Crystal & Symmetry & System & Functional & Theoretical energy gap [eV] \\
\hline
Hf$_2$ZrIn$_3$ & - & film, in (010) orientation,, film thickness ca. 13 Å, Miller indices {110} referred to the underlying tetragonal lattice & HSEsol+SOC & 0.00 \\
KO$_3$Br & R3m & - & MS2 & 4.04 \\
NbW$_2$ & Cmmm & - & PBEsol & 0.00 \\
SrCa$_2$N$_2$ (11$\bar{2}$0) surface & P$\bar{3}$m1 & thickness t = 5.9 Å & HSE06 & 1.13 \\
CaLa & - & (110) film, about 10 Å thick ({100} on the underlying cubic axes), with Sr for the outermost Ca & optB88-vdW & 0.00 \\
RuCo$_4$Al$_5$ & - & film, in (101) orientation,, around 11 Å thick, {510} surface in the parent cubic setting & PBEsol & 0.00 \\
Tl$_2$S$_2$Te (110) surface & Cmc2$_1$ & thickness t = 5.9 Å & HSE06 & 2.24 \\
Au2In & I4/mcm & (101) surface, 9.1 Å film & HSE06 & 0.00 \\